First-principles data

compound	symmetry	system	functional	remark	result
β-Si3N4(0001) with 6.0 OH and 6.0 NH per nm², carrying the product of O-H* + MoO2Br2 → O-MoO2Br* + HBr	-	reaction MoO2Br* + H2 → MoHOBr(OH)*, surface cell area 1.50 nm²	r²SCAN+rVV10	the reference surface relaxed to a lower form; the slab has a lower form	Bader charge on the reacting Mo atom in the transition state 2.51 e; Bader charge on the reacting O atom in the transition state -0.92 e
non-crystalline Ga-Zn oxide of metal composition Ga:Zn = 1:1	-	Zn atom (neighbours O at 1.95, 2.07, 2.28 and 2.48 Å; H at 1.59 Å; nearest metal Zn at 3.13 Å; 1.59 Å from the defect) at interstitial H (charge -1; as H on metal; nearest metals Zn at 1.6 Å, Ga at 2.6 Å, Zn at 2.6 Å, Zn at 3.0 Å and Ga at 3.1 Å)	LAK ΔSCF on r²SCAN geometries	not checked against measurements; a learned potential made the glass; usually not the lowest form at this charge; without the cell's charged background, about 0.2 eV higher per unit of positive charge	Zn 2p core-level binding energy shift relative to the Zn average in the defect-free film -0.27 eV
O in place of one Si atom 4.2 Å below the Ru/Si-terminated CsCl-type RuSi(110) surface	-	O relaxes off the site	r²SCAN+rVV10 on rescaled rev-vdW-DF2 geometries	the same calculation in rev-vdW-DF2 missed its lab check on pure metals	substitution energy of O for Si (O referenced to gas-phase H2O minus H2, Si to solid Si) 3.55 eV
first transition state in the aqueous cleavage of the Si-F bond of Si(OSiH3)(OH)2-F (a cluster model of fluorinated SiO2) by water (helped by HF)	-	3 further explicit waters, etchant at 1 mol/L, associative path; at this point: Si-O forms and H transfer	B3LYP-D4/C-PCM	-	distance between the central Si and the leaving F 1.697 angstrom; imaginary frequency magnitude 573 cm^-1; bond-forming Si–O distance 1.934 angstrom; angle θ between the incipient bond and the bond to the leaving group (LG) 179 deg
gas-phase reaction Ga(NEtMe) → Ga + NEtMe	-	-	PBE0-D3(BJ)	not checked against measurements	reaction enthalpy for bond cleavage at 298 K 292.4 kJ/mol; molar reaction entropy Δ_rS_m at 298 K and 1 bar 134 J/(mol K)
the gas-phase dissociative electron attachment e⁻ + HfF4(NCMe) → HfF4⁻ + MeCN	-	NCMe: acetonitrile	ωB97M-V//ωB97X-D3(BJ)	not checked against measurements	0 K thermochemical limit for the reaction 0.44 eV
4H-carborundum	P63mc	Ta_i	r²SCAN with HSE06 band edges	a lower state may be missing	q_min (lowest stable charge state) -1 e
aluminium nitride (AlN)	-	B_Al, charge 0, atom: N with 1 B at 1.68 Å and 3 Al at 1.93 to 1.94 Å, 1.7 Å from the defect	r²SCAN ΔSCF	such values missed their lab check	N 1s core-level shift (CLS) referenced to the ideal bulk crystal 0.23 eV; initial-state contribution to the N 1s core-level shift relative to the perfect crystal 0.37 eV; core-hole screening component of the nitrogen 1s XPS chemical shift vs. the defect-free crystal -0.14 eV